Computed values

crystal; case; method; remark; result
low-cristobalite SiO2(101) carrying 4.9 single silanol (≡Si–OH) sites per nm²; "etch step (*O)2ZrF2 + HCl(g) → (*O)ZrClF2···*OH (HCl adding across the Zr-O back bond; once the site has reacted with 1 HF; Zr in place of the reacting Si atom; the site also has a dative bond to *OH), lateral cell size: 1.63 nm²"; transition-state theory on HSE06-D3(BJ)//r2SCAN+rVV10; r2SCAN+rVV10 missed its lab check on barriers; "common logarithm of the rate in s⁻¹ per empty site for crossing the barrier from the gas at 1 Torr and 250 °C 4.4; common logarithm of the rate in s⁻¹ per empty site for crossing the barrier from the gas at 1 Torr and 600 °C 3.8; log10 of the rate constant in s⁻¹ for reaction from the adsorbed state at 25 °C 10.0; log10 of the rate constant in s⁻¹ for reaction from the adsorbed state at 250 °C 11.1; log10 of the rate constant in s⁻¹ for reaction from the adsorbed state at 600 °C 11.7"
F-Si(100) surface (2×1, 1 F on each dimer atom); "etch step (*O)2(*SiF)SiF + HF(g) → (*O)2SiF2 + *SiHF (HF breaking the Si-Si dimer bond; O inserted in two of its back bonds), lateral cell size: 1.18 nm²"; transition-state theory on RPBE//r2SCAN+rVV10; r2SCAN+rVV10 missed its lab check on barriers; "common logarithm of the rate in s⁻¹ per empty site for crossing the barrier from the gas at 1 Torr and 25 °C -24.1; common logarithm of the rate in s⁻¹ per empty site for crossing the barrier from the gas at 1 Torr and 250 °C -12.5; common logarithm of the rate in s⁻¹ per empty site for crossing the barrier from the gas at 1 Torr and 600 °C -6.3"
Ge(111) surface with Cl termination; reaction SiCl2(g) + Cl* → SiCl3* (insertion in a surface bond) at a surface Ge atom, 1.25 nm² simulation cell; transition-state theory on rev-vdW-DF2//r2SCAN+rVV10; not checked against measurements; "lg(r/s⁻¹) per free surface site, gas → TS, 1 Torr, 300 °C -1.9; lg(r/s⁻¹) per free surface site, gas → TS, 1 Torr, 400 °C -1.4; lg(r/s⁻¹) per free surface site, gas → TS, 1 Torr, 500 °C -1.1; log10 of the rate constant in s⁻¹ from the adsorbed state at 300 °C 7.0; log10 of the rate constant in s⁻¹ from the adsorbed state at 400 °C 7.6; log10 of the rate constant in s⁻¹ from the adsorbed state at 500 °C 8.0"
otherwise hydrogen-covered silicon (001)-(2×1) surface with SB steps in the rebonded configuration; reaction SiH4(g) → SiH3* + H* (dissociative adsorption) at two neighbouring rebonded atoms at a step's foot (bare Ge and bare Ge), 4.73 nm² simulation cell; transition-state theory on HSE06-D3(BJ)//r2SCAN+rVV10; r2SCAN+rVV10 missed its lab check on barriers; "lg(r/s⁻¹) per free surface site, gas → TS, 1 Torr, 400 °C 4.9; lg(r/s⁻¹) per free surface site, gas → TS, 1 Torr, 600 °C 4.6; lg(r/s⁻¹) per free surface site, gas → TS, 1 Torr, 800 °C 4.4; lg(r/s⁻¹) per free surface site, gas → TS, 1 Torr, 1000 °C 4.3; log10 of the rate constant in s⁻¹ from the adsorbed state at 400 °C 11.0; log10 of the rate constant in s⁻¹ from the adsorbed state at 600 °C 11.2"
(0001) surface of β-Si3N4 covered by 6.0 NH2 and 6.0 NH per nm²; "reaction N-SiH3* + NH3 → N-SiH2(NH2)* + H2 (co-reactant's ligand exchange; following N-H* + SiH3(NiPr2) → N-SiH3* + HNiPr2; the grafted Si is bonded to one NH of the surface), 1.50 nm² simulation cell"; transition-state theory on HSE06-D3(BJ)//r2SCAN+rVV10; r2SCAN+rVV10 missed its lab check on barriers; "lg(r/s⁻¹) per free surface site, gas → TS, 1 Torr, 100 °C -15.4; lg(r/s⁻¹) per free surface site, gas → TS, 1 Torr, 200 °C -12.0; lg(r/s⁻¹) per free surface site, gas → TS, 1 Torr, 300 °C -9.8; lg(r/s⁻¹) per free surface site, gas → TS, 1 Torr, 400 °C -8.3; log10 of the rate constant in s⁻¹ from the adsorbed state at 100 °C -9.0; log10 of the rate constant in s⁻¹ from the adsorbed state at 200 °C -5.1"